Q: What does rev-vdW-DF2 with HSE06 band edges give for interstitial Fe in FeSi-type RuSi in P213 (with the pure elements as reservoirs) (remark: an unsure finite-size correction; a lower state may be missing; not checked against measurements)?
A: The formation energy with Fermi level in mid gap is 3.76 eV and the most stable charge with Fermi level in mid gap is 0.00 e.

Q: What does PBE0-D3(BJ)//ωB97X-D3(BJ) give for the CH₃CF₂CF₂ + F⁻ channel of DEA to gaseous CF₃CF₂CH₃ (parent molecule: 1,1,1,2,2-pentafluoropropane) (remark: not checked against measurements)?
A: The thermochemical threshold energy at 0 K is 2.00 eV.

Q: What does RPBE give for LuNi₂Ge₂ in I4/mmm (remark: not checked against measurements)?
A: The product ρλ of resistivity and mean free path (constant mean free path, along a) is 12.7 ×10⁻¹⁶ Ω m², the product ρλ of resistivity and mean free path (constant mean free path, along c) is 8.80 ×10⁻¹⁶ Ω m² and the product ρλ of resistivity and mean free path (constant mean free path, averaged over directions) is 11.1 ×10⁻¹⁶ Ω m².

Q: What does r²SCAN+rVV10 give for the reaction N-AlEt2* + H → N-AlEt(CH2CH2)* + H2 (hydrogen abstraction by a radical; following N-H* + AlEt3 → N-AlEt2* + C2H6; the grafted Al is bonded to one N and one NH2 of the surface) on (NH₂ + H)/AlN(10-10) at a coverage of one NH₂ on each surface Al and one H on each surface N (0.93 nm² supercell)?
A: The highest occupied level of the slab (after the step, with any gaseous product gone, relative to vacuum) is -4.02 eV, the lowest unoccupied level of the slab (after the step, with any gaseous product gone, relative to vacuum) is -1.60 eV and the change in the cell's outward dipole (after the step, with any gaseous product gone, from the surface before the step) is -0.06 e Å.

Task: estimate the HSE06 result for a vacancy of Ga in InGaZnO4 in P2/m (Ga and Zn ordered in rows, charge -2, spin 1/2, about Cs symmetry, nucleus: Zn with 4 O at 1.95 to 2.01 Å, 1.97 Å from the atom with the most spin, mean of 2 alike) (remark: this charge is never the stable one; a lower, rearranged state exists; the state is in doubt; the isotropic part lacks core polarization).
Answer: isotropic ⁶⁷Zn hyperfine coupling a -17.8 MHz and axial ⁶⁷Zn hyperfine coupling b (A∥ = a + 2b) -1.76 MHz

Q: What does HSE06 give for the Si–vacancy complex (Si_{Ga}–v_{As}) in zinc-blende gallium arsenide in F-43m (spin state with total moment 0 μB for defect charge 0 and 1 μB for defect charge -1) (remark: the same atoms are lower as another defect; such energies were too low in their lab check)?
A: The vertical photoionization energy (electron release from charge -1) is 0.56 eV and the vertical emission energy if radiative (hole capture at charge -1) is 0.78 eV.

Task: estimate the r2SCAN result for an O atom (bonded to 2 In and 2 Zn; to 3 In and 2 Zn without the defect; 3.80 Å from the defect) at interstitial H (charge -1; as a hydroxyl; nearest metals Zn at 2.2 Å, Zn at 2.4 Å, Zn at 2.4 Å, In at 2.6 Å and Zn at 2.7 Å) in amorphous In-Zn oxide (In:Zn = 1:3) (remark: not checked against measurements; a learned potential made the glass; it may ionize in a larger cell; metals trap two of the electrons, and in HSE06 such forms are almost never as stable as charge +1; includes a lasting rearrangement of the glass; without the cell's charged background, about 0.2 eV higher per unit of positive charge; with the core hole its sign may differ).
Answer: initial-state O 1s binding-energy shift (relative to its element's mean in the defect-free film) -0.06 eV and initial-state O 1s binding-energy shift (relative to the same atom without the defect) -0.01 eV

Q: What does r2SCAN give for P at the Σ7 symmetric tilt GB with (321) boundary plane and [-111] rotation axis in fcc Ir (solute on the roomiest Ir site, 0.83 nm² of boundary per solute atom) (remark: this method missed its lab check)?
A: The segregation energy from a substitutional site in bulk Ir (negative if bound) is -2.00 eV.

Task: estimate the r²SCAN ΔSCF on r²SCAN+rVV10 geometries result for a C atom (in C4H10Al; bonded to 3 H and C; 3.9 Å above the adsorbate-free surface's top heavy atom) of reacted AlEt3 (split into C4H10Al (on Mo) and C2H5 (on Mo)) on clean Mo(110) (adsorption density 0.89 nm⁻²) (remark: not checked against measurements; other products may be lower).
Answer: core-level C 1s binding-energy shift (relative to C bonded to 3 H and C in gaseous AlEt3, after adding the adsorbate-free surface's work function) -1.24 eV, initial-state part of the C 1s shift (relative to C bonded to 3 H and C in gaseous AlEt3, after adding the adsorbate-free surface's work function) 0.63 eV and final-state (screening) part of the C 1s shift (relative to C bonded to 3 H and C in gaseous AlEt3, after adding the adsorbate-free surface's work function) -1.87 eV

Q: What does r²SCAN+rVV10 give for one K atom on free-standing monolayer 1H-MoSe2 with two Se vacancies, one in each face and as close as they can be (where it lands)?
A: The Bader charge of K is 0.87 e, the Hirshfeld moment of K is 0.00 μB, the net spin moment is 1 μB, the shortest K-Se distance is 3.57 Å and the shortest K-Mo distance is 3.72 Å.

Q: What does PBEsol give for a single Ru adatom at a B step (with a triangular microfacet), with Mn in every third site of its edge, of Ru(0001) (remark: the same calculation in r2SCAN+rVV10 missed its lab check on barriers; a lower route may have been missed; functionals disagree on its spin; the added element's arrangement is assumed)?
A: The hopping barrier on the upper terrace is 0.743 eV.

Q: What does r2SCAN give for O-site F in amorphous In-Ga mixed oxide ([In]:[Ga] = 1:2) (at the oxygen site bound to gallium at 1.94 and 1.97 Å and to indium at 2.19 Å before defect formation) (remark: a learned potential made the glass; not checked against measurements; one site in one model; includes a lasting rearrangement of the glass)?
A: The transition level below conduction band (+1/-1) is -1.12 eV.

Task: estimate the r²SCAN+rVV10 result for the reaction Al* + 3 F* + CO(g) → Al vacancy + AlF3(CO)(g) at a top Al atom (originally bonded to 5 F) on α-AlF₃(01-12) at its fivefold-coordinated site (1.92 nm² surface cell) (remark: not checked against measurements).
Answer: overall reaction energy per atom removed 4.95 eV

Q: What does PBEsol on r²SCAN geometries give for a substitutional Mn impurity at the Ti site (Mn_{Ti}) in titanium disilicide in Fddd?
A: The magnetic moment of Mn is 0.0 μB.

Task: estimate the PBEsol on HSE06 geometries result for a vanadium interstitial defect in silicon-I (charge 0, spin 5/2, about Td symmetry, nucleus: Si with 4 Si at 2.31 to 2.41 Å and 1 V at 2.49 Å, 2.49 Å from the atom with the most spin, mean of 4 alike) (remark: the ground state is unsure).
Answer: net spin on the atom (in its Voronoi cell) 0.163 electrons

Q: What does r2SCAN give for a substitutional Te impurity at the O site (Te_{O}) in monoclinic hafnia (O site with Hf coordination number 3 and average bond distance 2.08 Å, supercell moment 0 μB for charge 0, 1 μB for charge -1)?
A: The mass-weighted displacement ΔQ between the charge states (0/-1) is 2.32 amu^½ Å and the largest displacement of an atom between the charge states (0/-1) is 0.16 Å.

Q: What does binary-encounter-Bethe (BEB) theory on Hartree-Fock orbitals with an ωB97M-V threshold give for gaseous AlCl3(NCMe) (name: (acetonitrile)trichloroaluminium) (remark: not checked against measurements)?
A: The peak total electron-impact ionization cross section is 17.6 Å² and the electron energy at the peak of the ionization cross section is 71 eV.

Task: estimate the r²SCAN ΔSCF on r²SCAN+rVV10 geometries result for an N atom (in C2H6N; bonded to 2 C, and to Ti of the surface) of the adsorbed product of the step SiMe3(NMe2) → SiMe3* + NMe2* on pristine TiN(100) (adsorption density 0.86 nm⁻²) (remark: its lab check passed, but had no case like this; the product may have lower forms).
Answer: initial-state part of the N 1s shift (relative to the substrate's own line) -0.30 eV

Task: estimate the transition-state theory on optB88-vdW//r²SCAN+rVV10 result for PCl3 adsorbed on amorphous Si₃N₄ with 4.3×10¹⁴ cm⁻² NH₂ and 4.3×10¹⁴ cm⁻² NH (lateral cell area 1.16 nm², under 10 Pa of gas) (remark: not checked against measurements; one patch of a glass that a learned potential made; the adsorbed molecule has a nearly broken bond; the slab has a lower form).
Answer: log10 of the equilibrium fractional coverage by the intact molecule, ignoring reactions (250 °C) -4.0

Q: What does CCSD(T)//ωB97X-D3(BJ) give for the gas-phase ion-pair formation e⁻ + MoBr5 → MoBr4⁺ + Br⁻ + e⁻ (remark: not checked against measurements; some of this molecule's thresholds have a large triples correction)?
A: The thermochemical threshold energy at 0 K is 6.38 eV.

Task: estimate the HSE06 + Boltzmann transport with a constant mean free path result for Hf₂Be₁₇ in R-3m (structure optimized with r2SCAN) (remark: the same calculation in r2SCAN missed its lab check).
Answer: ordinary weak-field Hall coefficient at 295 K (negative if electron-like) (field along a) 3.29 ×10⁻¹⁰ m³/C, ordinary weak-field Hall coefficient at 295 K (negative if electron-like) (field along c) 1.95 ×10⁻¹⁰ m³/C and ordinary weak-field Hall coefficient at 295 K (negative if electron-like) (averaged over directions) 2.84 ×10⁻¹⁰ m³/C

Q: What does ωB97M-V//ωB97X-D3(BJ) give for gaseous GeCl (name: chlorogermylidyne radical) (remark: not checked against measurements)?
A: The vertical ionization energy is 7.43 eV, the adiabatic ionization energy is 7.31 eV, the vertical electron affinity is 1.05 eV, the adiabatic electron affinity is 1.22 eV and the anion vertical detachment energy is 1.36 eV.

Task: estimate the r²SCAN+rVV10 result for the etch step (*O)3SiBr + HCl(g) → (*O)2SiBrCl + *OH (HCl breaking the Si-O back bond) on hydroxylated α-cristobalite SiO₂(101) (4.9 OH/nm², single silanols) (1.63 nm² surface cell).
Answer: length of the new Si-Cl bond in the product 2.03 Å and length of the new O-H bond in the product 0.96 Å

Task: estimate the rev-vdW-DF2//PBE0-D3(BJ) result for the gas-phase reaction IrH(CO)4 → Ir(CO)4 + H (remark: not checked against measurements).
Answer: reaction enthalpy at 298 K 296.0 kJ/mol